We ran HSE06 on nickel dioxide (NiO₂) in P6₃/mmc, no. 194 and found that its calculated monolayer band gap is 3.24 eV. When rhodium tribromide (RhBr₃) in C2/m, no. 12 is calculated with r²SCAN+rVV10, the calculated monolayer band gap is 1.82 eV and the calculated lowest single-layer direct bandgap is 1.86 eV. When PdPt₃Te₈ in C2/m, no. 12 is calculated with HSE06, the calculated monolayer band gap is 0.60 eV. When BaSr₃Ir in P2₁, no. 4 is calculated with r²SCAN+rVV10, the calculated monolayer band gap is 0.00 eV. We ran HSE06 on Al2Si4O11 in P-1 and found that its calculated monolayer band gap is 6.26 eV. We ran HSE06 on P₂TeSe₆ in R3, no. 146 and found that its calculated monolayer band gap is 2.08 eV. We ran HSE06 on TaS₂Br in Cmcm, no. 63 and found that its calculated monolayer band gap is 1.58 eV. When As2O3 in P21/c is calculated with HSE06, the calculated monolayer band gap is 5.58 eV.